Computed values

At the DFT (r2SCAN) level, AgK2F5 in No. 5 shows a ΔEf of -2.12 eV atom⁻¹.
According to r²SCAN+rVV10, Pd5Cl14 in C2/m has a ΔEf of -0.61 eV atom⁻¹.
At the r²SCAN+rVV10 level, CsLi3Cl4 in I-4m2 shows a ΔEf of -2.15 eV atom⁻¹.
At the DFT (r2SCAN) level, Pd2RbGe2 in No. 139 shows a ΔEf of -0.36 eV atom⁻¹.
According to r²SCAN+rVV10, Co2MnLi in No. 225 has a ΔEf of 0.28 eV atom⁻¹.
At the DFT (PBE) level, Ta2Si in P6222 (no spin) shows a ΔEf of -0.56 eV atom⁻¹. When Ta2Si (tetragonal, I4/mcm) is measured, the formation enthalpy is -125.6 kJ/mol.
According to DFT (r2SCAN), MoLaO4 in No. 88 has a ΔEf of -2.87 eV atom⁻¹.
At the DFT (r2SCAN) level, TaHfYO6 in No. 2 shows a ΔEf of -3.60 eV atom⁻¹.
According to r²SCAN+U, Co2AsO4Cl in No. 11 has a ΔEf of -1.37 eV atom⁻¹.
At the DFT (r2SCAN) level, YbNa3F6 in No. 14 shows a ΔEf of -3.40 eV atom⁻¹.
At the r²SCAN+rVV10 level, ordered Mg0.5Cd0.5Te0.25S0.75 in No. 26 shows a ΔEf of -1.11 eV atom⁻¹.
At the DFT (r2SCAN) level, NiCa in No. 63 shows a ΔEf of -0.07 eV atom⁻¹.
At the DFT (PBE) level, Ga2Ca3N4 in No. 15 shows a ΔEf of -0.72 eV atom⁻¹.
At the DFT (r2SCAN) level, PdLi2F6 in No. 136 shows a ΔEf of -2.30 eV atom⁻¹.
At the DFT (r2SCAN) level, Mn2Mg4As2Te3 in No. 119 shows a ΔEf of -0.81 eV atom⁻¹.
According to r²SCAN+rVV10, MoPbSe3 in No. 28 has a ΔEf of -0.68 eV atom⁻¹.
At the DFT (r2SCAN) level, HgPbF6 in No. 174 shows a ΔEf of -1.87 eV atom⁻¹.
At the DFT (r2SCAN) level, K2PtTe in P63/mmc shows a ΔEf of -0.60 eV atom⁻¹.
At the r²SCAN+U level, Mo2NaO4 in No. 10 shows a ΔEf of -1.92 eV atom⁻¹.
According to DFT (r2SCAN), Nb3Ti2S2 in No. 139 has a ΔEf of -0.88 eV atom⁻¹.
According to DFT (r2SCAN), FeBaH8 in No. 38 has a ΔEf of -0.18 eV atom⁻¹.
At the r²SCAN+U level, CoCuTl2Cl6 in No. 36 shows a ΔEf of -0.99 eV atom⁻¹.
At the hybrid DFT (HSE06) level, Hf2Cs2O5 in No. 12 shows a ΔEf of -2.86 eV atom⁻¹.
According to DFT (r2SCAN), GaZnSc2 in No. 225 has a ΔEf of -0.56 eV atom⁻¹.